We ran EAM (force field) on AlPtMo₆ in P-4m2 and found that its lowest zone-centre optic mode frequency (negative when imaginary) is 79.40 cm^-1.

We ran MACE-MPA-0 (machine-learned potential) on B1 KF ((001)-plane biaxial strain: +2.4%, cell clamped out of plane) and found that its lowest zone-centre optic mode frequency (negative when imaginary) is 135.7 cm^-1.

We ran PBEsol on VNbO₅ in Cm (ε_biax = +0.8% in the (001) plane) and found that its lowest zone-centre optic mode frequency (negative when imaginary) is 44.73 cm^-1, its average high-frequency dielectric constant is 5.879 and its mean long-wavelength refractive index is 2.425.

We ran PBE+D3(BJ) on As₃Sb in Pm and found that its lowest zone-centre optic mode frequency (negative when imaginary) is 62.74 cm^-1.

When ZrNb₃Ti₂N₆ in P3m1 is calculated with SevenNet-l3i5 (machine-learned potential), the lowest zone-centre optic mode frequency (negative when imaginary) is 66.59 cm^-1.

When GaInN₂ in P-4m2 is calculated with rSCAN, the lowest zone-centre optic mode frequency (negative when imaginary) is 162.7 cm^-1.

When Al₄P₃Sb in Cm is calculated with r2SCAN, the lowest zone-centre optic mode frequency (negative when imaginary) is 76.70 cm^-1.

We ran PET-MAD-S 1.6 (machine-learned potential) on BaCaF2Cl2 in R-3m and found that its lowest zone-centre optic mode frequency (negative when imaginary) is 31.93 cm^-1.

We ran PET-OMAD-S (machine-learned potential) on ZnPb₂S₂Se in I-4m2 and found that its lowest zone-centre optic mode frequency (negative when imaginary) is -38.10 cm^-1.

When Zn₃MgS₄ in P3m1 (ε_biax = +1.5% in the (0001) plane) is calculated with PBEsol, the lowest zone-centre optic mode frequency (negative when imaginary) is 51.82 cm^-1.

When SrPbTi2O6 in P4/mmm (+2.25% biaxial strain in the (001) plane) is calculated with PET-MAD-S 1.6 (machine-learned potential), the lowest zone-centre optic mode frequency (negative when imaginary) is -226.0 cm^-1.

When chalcopyrite SnZnSb₂ (+0.8% strain applied along the [001] axis) is calculated with PET-MAD-S 1.6 (machine-learned potential), the lowest zone-centre optic mode frequency (negative when imaginary) is 57.55 cm^-1.

We ran MACE-MPA-0 (machine-learned potential) on InNdCa₂ in Fm-3m and found that its lowest zone-centre optic mode frequency (negative when imaginary) is 60.94 cm^-1.

We ran rev-vdW-DF2 on CsGeBrI₂ in P4/mmm (in the CsGeClI₂ lattice) and found that its lowest zone-centre optic mode frequency (negative when imaginary) is -101.5 cm^-1.

When CSiO4 in P-6m2 is calculated with LDA, the lowest zone-centre optic mode frequency (negative when imaginary) is -283.9 cm^-1.

When Al₄CuNi in P4/mmm is calculated with SevenNet-l3i5 (machine-learned potential), the lowest zone-centre optic mode frequency (negative when imaginary) is 62.73 cm^-1.

When PtPdSi in P3m1 is calculated with MACE-MPA-0 (machine-learned potential), the lowest zone-centre optic mode frequency (negative when imaginary) is 92.09 cm^-1.

When Fe4Pd in I4/mmm is calculated with PET-OMat-S (machine-learned potential), the lowest zone-centre optic mode frequency (negative when imaginary) is 113.7 cm^-1.

We ran PBEsol on GaInAl₂O₆ in P-3m1 and found that its lowest zone-centre optic mode frequency (negative when imaginary) is 97.76 cm^-1, its average high-frequency dielectric constant is 3.896, its mean long-wavelength refractive index is 1.974 and its n_e − n_o is -0.068.

When Pt3Ni3Ge2Si in Pm is calculated with PET-OMat-S (machine-learned potential), the lowest zone-centre optic mode frequency (negative when imaginary) is 66.80 cm^-1.

When wurtzite CdSe is calculated with PBEsol, the lowest zone-centre optic mode frequency (negative when imaginary) is 32.67 cm^-1.

When Hg₂SeTe in P3m1 is calculated with r2SCAN, the lowest zone-centre optic mode frequency (negative when imaginary) is 16.29 cm^-1.

When HfSiO4 (phase not stated) is measured, the electronic permittivity is 3.8. When HfSiO₄ in P-6m2 is calculated with PBEsol, the lowest zone-centre optic mode frequency (negative when imaginary) is 18.09 cm^-1, the average high-frequency dielectric constant is 2.248, the mean long-wavelength refractive index is 1.499 and the n_e − n_o is 0.006.

Experimentally, Cs2SiF6 (Fm-3m) has a refractive index of 1.391 (cubic, at 589 nm). When Cs2SiF6 in Fm-3m is calculated with r2SCAN, the lowest zone-centre optic mode frequency (negative when imaginary) is 65.85 cm^-1, the average high-frequency dielectric constant is 1.967, the mean long-wavelength refractive index is 1.403 and the n_e − n_o is 0.000.

When AgCuO in Cmme (at 10 GPa) is calculated with PBE+D3(BJ) (remark: doubtful: it relaxed to a cell whose proportions differ from the given one's by over 8%), the lowest zone-centre optic mode frequency (negative when imaginary) is -34.95 cm^-1.

We ran PBEsol on ZnCu₃ in Pm-3m and found that its lowest zone-centre optic mode frequency (negative when imaginary) is 167.1 cm^-1.

When ZrGeO₄ in R-3m is calculated with PET-OMat-S (machine-learned potential), the lowest zone-centre optic mode frequency (negative when imaginary) is -90.98 cm^-1.

When a 2D form of MoS₂ (uniaxially strained in-plane by +1.6%, normal to a shortest lattice vector, remaining dimensions unchanged) is calculated with non-SCC DFTB+LJ (tight binding), the lowest zone-centre optic mode frequency (negative when imaginary) is 478.9 cm^-1.

We ran rev-vdW-DF2 on MnBr2 in P-3m1 (remark: not the ground state) and found that its lowest zone-centre optic mode frequency (negative when imaginary) is 86.02 cm^-1.

We ran PBE on Cu2Al3 in P-3m1 (+1.6% biaxial strain in the (0001) plane, other dimensions held) and found that its lowest zone-centre optic mode frequency (negative when imaginary) is 102.0 cm^-1.

We ran LDA on BiMg in P-6m2 (ε_biax = -2% in the (0001) plane) and found that its lowest zone-centre optic mode frequency (negative when imaginary) is 109.5 cm^-1.

We ran PET-OMAD-S (machine-learned potential) on Al₂GaScN₄ in P-42m and found that its lowest zone-centre optic mode frequency (negative when imaginary) is 201.6 cm^-1.